Simulation summary

crystal, space group, theory, position of the A absorption band of Pb²⁺ [eV]
Ba3Si6O12N2, P-3, "r²SCAN with spin-orbit coupling, ΔSCF scaled to measurement", 4.30